Computed values

With rev-vdW-DF2, we obtain for the transition-state structure for P diffusing into RuAl(100) (Al termination) (1.4 P/nm², most stable surface site ↔ most stable subsurface site at 2.15–4.3 Å depth) (remark: the saddle leads to a state with a displaced host atom) a height of P above the clean surface's top atoms of -3.97 Å, a distance from P to the nearest Ru of 2.14 Å, a distance from P to the nearest Al of 2.14 Å and a Bader charge of P of -0.81 e. Calculations on phosphorus interstitial in the subsurface region of Pd(111) (1.7 phosphorus atoms per nm², in the most stable of the sites lying 2.15 to 4.3 Å under the surface) with rev-vdW-DF2 yield a height of P above the clean surface's top atoms of -3.23 Å, a distance from P to the nearest Pd of 2.17 Å and a Bader charge of P of 0.74 e. With rev-vdW-DF2, we obtain for phosphorus interstitial in the subsurface region of Ti(0001) (1.9 phosphorus atoms per nm², in the most stable of the sites lying 2.15 to 4.3 Å under the surface) (remark: magnetic, but relaxed without spin; a whole plane shifted sideways, so it may depend on the slab's size) a height of P above the clean surface's top atoms of -3.14 Å, a distance from P to the nearest Ti of 2.35 Å and a Bader charge of P of -1.84 e. Calculations on the P in-diffusion saddle point at the (110)-oriented W surface (1.8 P/nm², most stable surface site ↔ most stable subsurface site at 2.15–4.3 Å depth) with rev-vdW-DF2 (remark: the saddle leads to a state with a displaced host atom) yield a height of P above the clean surface's top atoms of -4.04 Å, a distance from P to the nearest W of 2.13 Å and a Bader charge of P of -0.88 e.